Calculated properties

Task: estimate the r2SCAN+U result for CdNiF$_6$ in R-3, #148.
Answer: conduction-band effective mass parallel to the ab plane 6.8 m₀ and c-axis electron effective mass 3.6 m₀

Q: What does DFT-r2SCAN give for Na$_3$CaB$_5$O$_{10}$ in P-1, #2?
A: The electron mass in a direction 18° away from the perpendicular to the b–c plane is 0.50 m₀, the effective mass of electrons at an angle of 30° to [11−1] is 0.56 m₀ and the electron mass 20° off the c-axis is 0.68 m₀.

Task: estimate the DFT-r2SCAN result for SmVO$_4$ in I4$_1$/a, #88.
Answer: conduction-band effective mass parallel to the ab plane 2.3 m₀ and c-axis electron effective mass 12 m₀

Q: What does r2SCAN+rVV10 give for KCaBr3 in Pnma?
A: The electron mass parallel to the a-axis is 0.33 m₀, the electron effective mass m$_e$* along the b direction is 0.39 m₀ and the c-axis electron effective mass is 0.40 m₀.

Task: estimate the r2SCAN+rVV10 result for Cs$_6$HBr$_5$ in C2/m, #12.
Answer: electron effective mass at 12° from c* 0.69 m₀, electron effective mass m$_e$* along the b direction 0.71 m₀ and electron effective mass m$_e$* at 12° from a 0.72 m₀

Q: What does DFT-r2SCAN give for Rb2CuAuF6 in I4/mmm?
A: The conduction-band effective mass parallel to the ab plane is 1.1 m₀.

Task: estimate the r2SCAN+U result for Co2P5O16 in P2/c.
Answer: electron effective mass m$_e$* along the b direction 12 m₀ and electron effective mass m$_e$* at 2° from a 16 m₀

Task: estimate the r2SCAN+rVV10 result for alpha-BeCl$_2$.
Answer: c-axis electron effective mass 0.55 m₀, electron mass parallel to the a-axis 0.63 m₀ and electron effective mass m$_e$* along the b direction 0.71 m₀

Task: estimate the DFT-r2SCAN result for CsNa3PbO4 in P-1.
Answer: effective mass of electrons at an angle of 9° to [011] 0.53 m₀ and electron effective mass perpendicular to that direction 0.50 m₀

Task: estimate the r2SCAN+rVV10 result for C$_{13}$H$_{17}$NO$_3$SSe$_2$ in P-1, #2.
Answer: electron mass parallel to the a-axis 0.39 m₀

Task: estimate the r2SCAN+rVV10 result for RbMgBr$_3$ in P6$_3$/mmc, #194.
Answer: conduction-band effective mass parallel to the ab plane 0.32 m₀ and c-axis electron effective mass 0.31 m₀

Task: estimate the DFT-r2SCAN result for Li$_3$CmS$_3$ in R-3, #148.
Answer: conduction-band effective mass parallel to the ab plane 7.9 m₀ and c-axis electron effective mass 45 m₀

Q: What does DFT-r2SCAN give for TlNi$_2$S$_3$ in P-3m1, #164?
A: The conduction-band effective mass parallel to the ab plane is 0.47 m₀ and the c-axis electron effective mass is 0.71 m₀.

Task: estimate the r2SCAN+U result for KNaMnSi$_4$O$_{10}$ in P-1, #2.
Answer: electron effective mass m$_e$* at 10° from a 0.51 m₀, effective mass of electrons at an angle of 19° to [11−1] 0.53 m₀ and effective mass of electrons at an angle of 19° to [111] 0.56 m₀

Q: What does r2SCAN+U give for BiZnCrO$_5$ in P2$_1$/c, #14?
A: The effective mass of electrons at an angle of 14° to [10−1] is 3.5 m₀, the effective mass of electrons at an angle of 10° to [101] is 4.5 m₀ and the electron effective mass m$_e$* along the b direction is 9.8 m₀.

Task: estimate the DFT-r2SCAN result for AgPbSeF in P4/nmm, #129.
Answer: conduction-band effective mass parallel to the ab plane 0.58 m₀ and c-axis electron effective mass 1.8 m₀

Q: What does r2SCAN+U give for La$_2$NiGaO$_6$ in C2/m, #12?
A: The electron mass in a direction 12° away from the perpendicular to the b–c plane is 1.0 m₀, the electron effective mass m$_e$* along the b direction is 1.6 m₀ and the electron mass 12° off the c-axis is 7.3 m₀.

Q: What does r2SCAN+rVV10 give for Na$_2$MoO$_2$F$_4$·H$_2$O in P2$_1$2$_1$2$_1$, #19?
A: The electron mass parallel to the a-axis is 48 m₀.

Q: What does r2SCAN+U give for SrNi2Ti2O7 in Fmm2?
A: The electron mass parallel to the a-axis is 2.0 m₀, the c-axis electron effective mass is 2.1 m₀ and the electron effective mass m$_e$* along the b direction is 23 m₀.

Task: estimate the r2SCAN+rVV10 result for KFe(CO)$_3$(CN)$_3$ in R-3, #148.
Answer: conduction-band effective mass parallel to the ab plane 19 m₀

Task: estimate the r2SCAN+rVV10 result for C$_4$H$_{10}$Cl$_2$GaN in P2$_1$/c, #14.
Answer: electron effective mass m$_e$* at 12° from a 0.62 m₀, electron effective mass at 12° from c* 0.81 m₀ and electron effective mass m$_e$* along the b direction 0.99 m₀

Q: What does DFT-r2SCAN give for Rb2LaGdO4 in P-3m1?
A: The conduction-band effective mass parallel to the ab plane is 0.85 m₀ and the c-axis electron effective mass is 0.75 m₀.

Task: estimate the r2SCAN+U result for SrMnF$_5$ in C2/c, #15.
Answer: electron effective mass m$_e$* along the b direction 3.0 m₀

Q: What does r2SCAN+rVV10 give for Mg$_3$Ga$_2$Cl$_8$ in C2/m, #12?
A: The electron mass in a direction 18° away from the perpendicular to the b–c plane is 1.2 m₀, the electron mass 18° off the c-axis is 2.2 m₀ and the electron effective mass m$_e$* along the b direction is 6.0 m₀.

Task: estimate the DFT-r2SCAN result for LaAlIrO$_6$ in P-31c, #163.
Answer: conduction-band effective mass parallel to the ab plane 2.7 m₀ and c-axis electron effective mass 6.7 m₀

Task: estimate the r2SCAN+rVV10 result for RaPb$_2$(CO$_3$)$_2$F$_2$ in R-3m, #166.
Answer: conduction-band effective mass parallel to the ab plane 1.1 m₀ and c-axis electron effective mass 2.2 m₀

Q: What does DFT-r2SCAN give for Li$_3$B$_5$O$_8$(OH)$_2$ in P4$_1$2$_1$2, #92?
A: The conduction-band effective mass parallel to the ab plane is 0.64 m₀ and the c-axis electron effective mass is 0.70 m₀.

Task: estimate the DFT-r2SCAN result for LaCmV$_2$O$_8$ in I-4m2, #119.
Answer: conduction-band effective mass parallel to the ab plane 1.3 m₀ and c-axis electron effective mass 1.0 m₀

Task: estimate the DFT-r2SCAN result for BaRuV2O8 in P-3.
Answer: conduction-band effective mass parallel to the ab plane 4.1 m₀

Task: estimate the DFT-r2SCAN result for Ruddlesden-Popper Ba$_2$PbO$_4$ in I4/mmm, #139.
Answer: conduction-band effective mass parallel to the ab plane 0.50 m₀ and c-axis electron effective mass 0.44 m₀

Q: What does DFT-r2SCAN give for SrPH in P2$_1$/m, #11?
A: The electron effective mass at 6° from c* is 0.28 m₀, the electron effective mass m$_e$* along the b direction is 0.52 m₀ and the electron effective mass m$_e$* at 6° from a is 0.71 m₀.

Q: What does r2SCAN+U give for Ba$_2$MnPdO$_6$ in R-3m, #166?
A: The conduction-band effective mass parallel to the ab plane is 3.1 m₀ and the c-axis electron effective mass is 2.4 m₀.